compound; space group; case; method; result
Al2BiLaO6; R3; +3% (0001) biaxial strain; DFT-LDA; "energy relative to the unstrained cell 24.88 meV/atom; mean in-plane stress, positive in tension 11.93 GPa"
MgZn2O3; I-4m2; -2% biaxial strain in the (001) plane; DFT-LDA; "energy relative to the unstrained cell 2.732 meV/atom; mean in-plane stress, positive in tension -1.970 GPa"
F6HgRbSc; P312; +2.4% [11-20] uniaxial strain; PET-OMat-S+D3(BJ) (machine-learned potential); "energy relative to the unstrained cell 0.858 meV/atom; uniaxial stress, positive in tension 0.637 GPa"
Si7C; Pmm2; +2.4% uniaxial strain along [010], other dimensions held; mBEEF; "energy relative to the unstrained cell 7.267 meV/atom; uniaxial stress, positive in tension 5.621 GPa"